Simulation summary

Compound	Symmetry	Method	Electric field gradient Vzz at Cs [×10²¹ V/m²]	Quadrupole asymmetry parameter for cesium	Magnitude of the Cs quadrupole coupling constant [MHz]	Highest zero-field quadrupole resonance frequency of the Cs nuclei [MHz]	Electric field gradient Vzz at Co [×10²¹ V/m²]	Quadrupole asymmetry parameter for cobalt
CsCoCl3·2H2O	Pcca, orthorhombic	r2SCAN+U	-5.52	0.29	0.458	0.097	8.44	0.86